DFT results

one-shot HSE06 on r²SCAN+rVV10 orbitals and geometries predicts that a slab model of the tetragonal HfO$_2$ (001) surface (P42/nmc, free-standing, 6 cation layers) (Miller indices referred to a 3.6 × 3.6 × 5.2 Å cell, NH substituted for O, 1 per 25 Å² surface cell on each side) (remark: not checked against measurements; it may have no barrier to the lower form; sensitive to the arrangement of H; only metastable; the k-mesh can miss a band edge) has an EA (bulk band edge, mean of both faces) of 1.65 eV.
one-shot HSE06 on r²SCAN+rVV10 orbitals and geometries gives a slab model of the monoclinic Hf$_{0.5}$Zr$_{0.5}$O$_2$ (111) surface (P21/c, free-standing, 5 cation layers) (Hf and Zr occupying alternate planes, +3% equibiaxial strain, adsorbate-free) (remark: not checked against measurements; the k-mesh can miss a band edge) an EA (bulk band edge, mean of both faces) of 2.50 eV.
one-shot HSE06 on r²SCAN+rVV10 orbitals and geometries gives a slab model of the tetragonal ZrO$_2$ (001) surface (P42/nmc, free-standing, 6 cation layers) (3.6 × 3.6 × 5.2 Å cell setting, +1.5% equibiaxial strain, adsorbate-free) (remark: not checked against measurements; it may have no barrier to the lower form; only metastable; the k-mesh can miss a band edge) an EA (bulk band edge, mean of both faces) of 3.09 eV.